- P-3m1 HfSe2(0001) on P-3m1 Ba5Ta4O15(0001): r²SCAN+rVV10 work of separation 0.307 J/m², closest atomic contact across the interface 3.29 Å, dipole potential step across the interface 0.336 eV
- CaSnF6 (01-12) [R-3] covered by Au (111) [Fm-3m]: r²SCAN+rVV10 with HSE06 band edges (remark: this method failed a lab check: a barrier's change between two metals on one substrate) n-type Schottky barrier height 1.77 eV, p-type Schottky barrier height 6.20 eV
- ZnCl2 (010) [Pna2_1] with a BN (0001) [P6_3/mmc] overlayer: r²SCAN+rVV10 work of separation 0.210 J/m², closest atomic contact across the interface 3.25 Å, dipole potential step across the interface -0.215 eV
- Hf2OsZn (#11): r2SCAN ΔEf -0.40 eV/atom
- InP (110) [F-43m]/SnSe (010) [Cmcm] heterojunction, fit 2: r²SCAN+rVV10 with HSE06 band edges VBO (film − the substrate) -0.689 eV, CBO (film − the substrate) 0.204 eV
- R-3m CuGaO2(01-12) on P-4m2 AlInAs2(001) [zincblende (100)]: r²SCAN+rVV10 with HSE06 band edges VBO (film − the substrate) -1.03 eV, CBO (film − the substrate) 0.0101 eV
- GaAl3P4 (P-43m): r2SCAN V/N 20.5 Å3/atom
- Rh3Hf on amorphous Al2O3: r²SCAN with HSE06 band edges (remark: a learned potential made the glass; doubtful) p-type Schottky barrier height 4.01 eV
- HfZrO4 (001) [P-1] [baddeleyite (001)] with a CaMoO4 (001) [I4_1/a] overlayer: r²SCAN+rVV10 work of separation 2.12 J/m², closest atomic contact across the interface 2.23 Å, dipole potential step across the interface -0.342 eV
- Ta8CoSi3 (#126): r2SCAN ρ 13.88 g/cm³, formation energy ΔEcp relative to the most competing phases -37 meV atom⁻¹, cohesive energy 7.42 eV/atom, DOS at the Fermi level 0.47 per eV per atom
- Cu (100)/MoTe2 monolayer junction: r²SCAN+rVV10 with HSE06 band edges (remark: this method failed a lab check: a barrier's change between two contacts, against spectra) n-type Schottky barrier height 0.542 eV, p-type Schottky barrier height 0.834 eV
- Pmmn Ag3Sn(100) on P63/mmc AgAlO2(11-20): r²SCAN+rVV10 with HSE06 band edges (remark: this method failed a lab check: a barrier's change between two metals on one substrate) n-type Schottky barrier height 0.630 eV, p-type Schottky barrier height 2.25 eV
- MoN (10-10) [P6_3mc] with a Mg (0001) [P6_3/mmc] overlayer, fit 3: r²SCAN+rVV10 closest atomic contact across the interface 2.01 Å
- Cd9O2S7 (#4): derived from HSE06 and from an estimate of the branch point (r²SCAN+rVV10) shifted charge neutrality level (CNL) relative to the CBM 0.02 eV
- Zr4Ta5Os2Al (#38), partner: GaN(10-10): r2SCAN Wad on GaN(10−10) (r2SCAN) 2.76 J/m²
- HfTa5C4 (#12): r2SCAN work of adhesion Wad on Cu(111) (r2SCAN) 2.39 J/m²
- Pm-3n V3Si(111) on P63mc GaN(0001)A: r²SCAN+rVV10 closest atomic contact across the interface 1.88 Å, dipole potential step across the interface 0.367 eV
- MgO (100) [Fm-3m]/MgSe2 (100) [Pa-3] heterojunction: r²SCAN+rVV10 with HSE06 band edges VBO (film − the substrate) -0.445 eV, CBO (film − the substrate) 3.58 eV
- V (100) [Im-3m] with a TiN (100) [Fm-3m] overlayer: r²SCAN+rVV10 work of separation 4.77 J/m², closest atomic contact across the interface 1.95 Å, Φ(film) − Φ(substrate) -1.06 eV
- RbH (110) [Fm-3m] with a BaF2 (110) [Fm-3m] overlayer, fit 3: r²SCAN+rVV10 work of separation 0.679 J/m², closest atomic contact across the interface 2.66 Å, dipole potential step across the interface -0.171 eV
- Ca on BAs(001): r2SCAN energy per unit interface area -2.12 J/m²
- Fm-3m RbCl(100) on P21/c Ag2SiS3(001): r²SCAN+rVV10 with HSE06 band edges VBO (film − the substrate) -1.65 eV, CBO (film − the substrate) 2.14 eV
- I4/mmm Ba2PbO4(110) on F-43m CdTe(110): r²SCAN+rVV10 work of separation 0.594 J/m², closest atomic contact across the interface 2.19 Å, dipole potential step across the interface -0.672 eV
- AlxGa1−xN (x = 0.8125)/InxAl1−xN (x = 0.125) interface, coherently strained to (0001)-oriented GaN: HSE06 + spin-orbit coupling CBO (second layer − the first layer) -0.386 eV, calculated energy gap of the first layer 4.67 eV, calculated energy gap of the second layer 4.34 eV
- PrOBr (001) [P4/nmm]/Si (100) [Fd-3m] heterojunction: r²SCAN+rVV10 with HSE06 band edges (remark: 4f levels left out) VBO (film − the substrate) -3.00 eV, CBO (film − the substrate) 1.27 eV
- ScTi14Re5OsB18 (#38): r2SCAN ρ 8.13 g/cm³, formation energy ΔEcp relative to the most competing phases 43 meV atom⁻¹, cohesive energy 6.73 eV/atom, DOS at the Fermi level 0.30 per eV per atom
- Hf6PtSb2 (P-62m), (21-31) surface: r2SCAN surface energy γ 1.84 J/m²
- GaAs (110) [F-43m] with a MgAl2O4 (110) [Fd-3m] overlayer: r²SCAN+rVV10 work of separation 1.12 J/m², closest atomic contact across the interface 1.94 Å, dipole potential step across the interface -1.21 eV
- R-3m Bi(0001) on F-43m ZnS(110), fit 2: r²SCAN+rVV10 with HSE06 band edges (remark: this method failed a lab check: a barrier's change between two metals on one substrate) n-type Schottky barrier height 1.35 eV, p-type Schottky barrier height 2.05 eV; vs experiment: Bi on ZnS: Schottky barrier for electrons = 1.14 eV (300 K, n-type, highest reported value)
- CaIn2P2 (10-10) [P6_3/mmc] with a SrF2 (110) [Fm-3m] overlayer, fit 2: r²SCAN+rVV10 work of separation 0.492 J/m², closest atomic contact across the interface 2.32 Å, dipole potential step across the interface -1.49 eV
- Ti3P (#86): r2SCAN ρ 4.72 g/cm³, formation energy ΔEcp relative to the most competing phases -53 meV atom⁻¹, cohesive energy 5.29 eV/atom, DOS at the Fermi level 0.61 per eV per atom; vs experiment: density = 4.64 g/cm³ (X-ray)
- GeO2 (101) [P4_2/mnm] covered by RuO2 (101) [P4_2/mnm]: r²SCAN+rVV10 with HSE06 band edges (remark: this method failed a lab check: a barrier's change between two metals on one substrate) n-type Schottky barrier height 1.82 eV, p-type Schottky barrier height 1.93 eV